Formula & Space group & Theory & Remark & Result \\
\hline
ScAgCaF6 & P4_2nm & DFT (r2SCAN) & signs depend on the cell's orientation & electronic contribution to the electro-optic coefficient r33 0.16 pm/V; electronic contribution to the electro-optic coefficient r51 0.31 pm/V; electronic contribution to the electro-optic coefficient r13 0.33 pm/V \\
Ag2SrGeSeS3 & P1 & DFT (r2SCAN) & signs depend on the cell's orientation & electronic contribution to the electro-optic coefficient r43 0.87 pm/V; electronic contribution to the electro-optic coefficient r11 -1.12 pm/V; electronic contribution to the electro-optic coefficient r53 0.42 pm/V; electronic contribution to the electro-optic coefficient r22 -0.66 pm/V; electronic contribution to the electro-optic coefficient r21 0.47 pm/V; electronic contribution to the electro-optic coefficient r62 0.41 pm/V \\
C5H4MgN2O5 & P21 & r2SCAN and r2SCAN+rVV10 & signs depend on the cell's orientation & electronic contribution to the electro-optic coefficient r63 -0.60 pm/V; electronic contribution to the electro-optic coefficient r52 -0.50 pm/V; electronic contribution to the electro-optic coefficient r41 -0.70 pm/V; electronic contribution to the electro-optic coefficient r22 0.44 pm/V; electronic contribution to the electro-optic coefficient r43 0.71 pm/V; electronic contribution to the electro-optic coefficient r32 0.56 pm/V \\
niobium oxide trichloride & P-42_1m & r2SCAN and r2SCAN+rVV10 & signs depend on the cell's orientation & electronic contribution to the electro-optic coefficient r63 -0.07 pm/V; electronic contribution to the electro-optic coefficient r41 -0.07 pm/V \\
ScYO2S & P4mm & DFT (r2SCAN) & signs depend on the cell's orientation & electronic contribution to the electro-optic coefficient r33 -3.44 pm/V; electronic contribution to the electro-optic coefficient r51 1.22 pm/V; electronic contribution to the electro-optic coefficient r13 1.20 pm/V \\
ZnCu2SiSe3S & Cm & DFT (r2SCAN) & signs depend on the cell's orientation & electronic contribution to the electro-optic coefficient r42 -1.33 pm/V; electronic contribution to the electro-optic coefficient r23 -1.39 pm/V; electronic contribution to the electro-optic coefficient r51 0.84 pm/V; electronic contribution to the electro-optic coefficient r13 0.91 pm/V; electronic contribution to the electro-optic coefficient r33 -0.48 pm/V; electronic contribution to the electro-optic coefficient r11 -0.41 pm/V \\
Cu2AgPS4 & I-42m & DFT (r2SCAN) & signs depend on the cell's orientation & electronic contribution to the electro-optic coefficient r41 1.59 pm/V; electronic contribution to the electro-optic coefficient r63 1.58 pm/V \\
barium platinate & P6_3mc & DFT (r2SCAN) & signs depend on the cell's orientation & electronic contribution to the electro-optic coefficient r33 0.35 pm/V; electronic contribution to the electro-optic coefficient r13 0.40 pm/V; electronic contribution to the electro-optic coefficient r51 0.25 pm/V \\